Simulation summary

At the LMBJ level, tetragonal In<sub>6</sub>Te<sub>2</sub>SeS<sub>12</sub> [I4/m, no. 87] shows a hole mass (harmonic mean over directions) of 2.530 m_e.
According to OFR2, alpha-PbO2-type SnO<sub>2</sub> [Pbcn, no. 60] (remark: doubtful) has a hole mass (harmonic mean over directions) of 2.242 m_e.
At the r2SCAN meta-GGA level, monoclinic CsRbAg<sub>6</sub>Se<sub>4</sub> [Cm, no. 8] shows a hole mass (harmonic mean over directions) of 0.585 m_e and an energy of mixing from CsAg3Se2 and RbAg3Se2 in the C2/m structure of 2.153 meV/atom.
According to DFT (PBEsol), KScTi2O6 [C2/c] has a hole mass (harmonic mean over directions) of 2.615 m_e, a shear modulus (Hill average) of 25.32 GPa, a Young's modulus (Hill average) of 66.97 GPa, a Poisson's ratio (Hill average) of 0.322 and a longitudinal speed of sound in a polycrystal of 5.750 km/s.
At the r²SCAN+rVV10 level, a sheet of GeAs2Te4 [R-3m] (2 layers) shows a hole mass (harmonic mean over directions) of 0.225 m_e.
According to LDA+U, triclinic Ca<sub>2</sub>TiPb<sub>3</sub>O<sub>10</sub> [P-1, no. 2] has a hole mass (harmonic mean over directions) of 2.490 m_e.
According to r²SCAN-L, orthorhombic K<sub>4</sub>Li<sub>2</sub>AlGaP<sub>4</sub> [I222, no. 23] (remark: doubtful) has a hole mass (harmonic mean over directions) of 2.069 m_e.
At the r2SCAN meta-GGA level, RbK2I3 [Immm, #71] shows a hole mass (harmonic mean over directions) of 1.150 m_e.
At the r2SCAN meta-GGA level, monoclinic In<sub>2</sub>MnZr<sub>2</sub>S<sub>6</sub> [C2/m, no. 12] (remark: not the ground state) shows a hole mass (harmonic mean over directions) of 0.347 m_e and a largest spin moment on one atom of 4.436 μB.
According to mTASK, triclinic Cu<sub>4</sub>ZnCdGe<sub>2</sub>S<sub>4</sub>Te<sub>4</sub> [P1, no. 1] has a hole mass (harmonic mean over directions) of 0.360 m_e.
According to DFT (PBEsol), InAl3As4 [P1] has a hole mass (harmonic mean over directions) of 0.189 m_e.
According to N12, monoclinic PbCd<sub>3</sub>S<sub>4</sub> [Cm, no. 8] has a hole mass (harmonic mean over directions) of 1.029 m_e.